Computed values

Formula  Symmetry  Functional  Heat of formation [eV atom⁻¹]
SrLa2Te2F4  I4/mmm  SevenNet-0+D3(BJ) (machine-learned potential)  -3.17
VBiO5  C2/c  DFT-r2SCAN  -1.61
VN2F4  P-1  HSE06+D3(BJ)  -2.09
Ca2Zr3O8  C2/m  DFT-r2SCAN  -3.58